Fm-3m Fe3Si(110) on Pnma Sb2S3(100) | r2SCAN+rVV10 with HSE06 band edges (remark: this method failed a lab check: a barrier's change between two metals on one substrate) | electron barrier: 0.57 eV | hole barrier: 1.22 eV
ML MoS2/Pd(100) | r2SCAN+rVV10 with HSE06 band edges (remark: this method failed a lab check: a barrier's change between two contacts, against spectra) | electron barrier: 0.952 eV | hole barrier: 1.125 eV
NiSi2 on Si(111), with segregated As | r2SCAN with HSE06 band edges (remark: this method failed its lab check) | electron barrier: 0.02 eV | hole barrier: 1.09 eV
Cu(111) on top of zircon-type YPO4(100) | r2SCAN+rVV10 with HSE06 band edges | electron barrier: 3.61 eV